crystal & system & method & remark & result \\
\hline
amorphous SiO₂ with 4.1 OH/nm² & reaction O-H* + Hf(NMe2)4 → O-Hf(NMe2)3* + HNMe2 (Hf(NMe2)4 = tetrakis(dimethylamido)hafnium) at a full inhibitor layer of trimethoxy(phenyl)silane (bound by SiPh(OMe)3 + H* → SiC8H11O2* + CH4O; 2.1 per nm²), less one molecule per cell,, 1.45 nm² cell & ωB97M-V//r²SCAN+rVV10 & not checked against measurements; a higher saddle may lie on the way; an unconfirmed saddle; one patch of a glass that a learned potential made; the reference layer relaxed to a lower form; the slab has a lower form & transition-state energy referenced to the reactants at infinite separation -0.99 eV; transition-state energy relative to the adsorbed state 0.13 eV \\
bare Ru(0001) & reaction Ta(NMe2)5 → Ta(NMe2)4* + NMe2* (Ta(NMe2)5 = pentakis(dimethylamido)tantalum) at a full inhibitor layer of acetylacetone (enol) (bound by Hacac → C5H7O2* + ½ H2; 2.5 per nm²), 1.57 nm² cell & optB88-vdW//r²SCAN+rVV10 & not checked against measurements; from a constrained structure, not a true saddle; the inhibitors move aside, over an unknown barrier & transition-state energy referenced to the reactants at infinite separation 1.48 eV; transition-state energy relative to the adsorbed state 2.77 eV; change in transition-state energy on inhibition, inhibited minus uninhibited, most favourable site on each surface 3.02 eV \\
amorphous Al₂O₃ with 7.2 OH/nm² & reaction [C5H7O2]* + MoCp2H2 → H* + [C5H7O2]MoH(C5H5)2 (MoCp2H2 = bis(cyclopentadienyl)dihydridomolybdenum) at a full inhibitor layer of acetylacetone (enol) (bound by Hacac + OH* → C5H7O2* + H2O; 3.6 per nm²), 1.11 nm² cell & rev-vdW-DF2//r²SCAN+rVV10 & not checked against measurements; from a constrained structure, not a true saddle; one patch of a glass that a learned potential made; the slab has a lower form & transition-state energy referenced to the reactants at infinite separation 8.22 eV; transition-state energy relative to the adsorbed state 8.78 eV \\
W (110), bare & reaction Mo(PhEt)2 → C16H19Mo* + H* (by C-H scission; Mo(PhEt)2 = bis(ethylbenzene)molybdenum) at a full inhibitor layer of ethanol (bound by EtOH → C2H5O* + ½ H2; 6.7 per nm²), 1.48 nm² cell & r²SCAN+rVV10 & not checked against measurements; an unconfirmed saddle & transition-state energy referenced to the reactants at infinite separation 1.73 eV; transition-state energy relative to the adsorbed state 2.46 eV; change in transition-state energy on inhibition, inhibited minus uninhibited, most favourable site on each surface 5.64 eV \\
a-Si₃N₄ with 4.3 NH₂/nm² and 4.3 NH/nm² & reaction N-H* + HfCl4 → N-HfCl3* + HCl at a full inhibitor layer of CF3COOH (bound by CF3COOH + NH2* → C2O2F3* + NH3; 3.4 per nm²), less one molecule per cell,, 1.16 nm² cell & rev-vdW-DF2//r²SCAN+rVV10 & not checked against measurements; its edge-sharing tetrahedra may be unusually reactive; one patch of a glass that a learned potential made; the slab has a lower form & transition-state energy referenced to the reactants at infinite separation 0.14 eV; transition-state energy relative to the adsorbed state 0.92 eV; change in transition-state energy on inhibition, inhibited minus uninhibited, most favourable site on each surface 1.21 eV; reaction energy with the products still adsorbed, referenced to the separated reactants -0.06 eV; E(separated products) − E(separated reactants) 0.23 eV \\